DFT results

non-crystalline In–Ga–Zn oxide with [In]:[Ga]:[Zn] = 1:1:4, Zn atom (bonded to 4 O; 3.39 Å from the defect) at interstitial H (charge +1; as a hydroxyl; nearest metals Zn at 2.3 Å, Zn at 2.4 Å, Zn at 2.5 Å, Zn at 2.6 Å and In at 2.7 Å) by r²SCAN (remark: not checked against measurements; a learned potential made the glass; without the cell's charged background, about 0.2 eV higher per unit of positive charge; with the core hole its sign may differ) → Zn 1s BE shift (initial state only) vs. mean Zn BE of the defect-free film -0.20 eV, initial-state zinc 1s core-electron binding energy minus that of the same atom without the defect -0.02 eV
BuOH adsorbed on Si0.5Ge0.5(100)-(2×1), with one H on each dimer atom, molecularly adsorbed at 0.82 per nm² by ωB97M-V//r²SCAN+rVV10 (remark: not checked against measurements; one random arrangement of the alloy) → adsorption energy E$_{ads}$ (negative = exothermic) -0.51 eV
zircon-type hafnium(IV) silicate, Ti-for-Si substitution, dopant-favourable growth limit, (Δμ_Ti, Δμ_Si) = (-7.8, -7.1) eV with respect to the elements by r²SCAN with HSE06 band edges (remark: not checked against measurements) → formation energy at the VBM for charge state 0 0.94 eV, formation energy at the VBM for charge state -1 6.66 eV, formation energy at the VBM for charge state -2 13.50 eV, formation energy (E$_{F}$ = E$_{g}$/2) 0.94 eV
metallic silver (space group Fm$\bar{3}$m), Ir_Ag at the (111) intrinsic stacking fault, bulk site taken as the zero of energy by PBEsol on rescaled r²SCAN geometries (VASP) (remark: not checked against measurements) → relative energy of the site with local hexagonal stacking at a distance of 1.2 Å from the middle of the fault 0.059 eV, site energy ΔE in a cubic (ABC) stacking environment, 3.6 Å from the central plane of the planar defect 0.021 eV, site energy ΔE in a cubic (ABC) stacking environment, 5.9 Å from the central plane of the planar defect 0.000 eV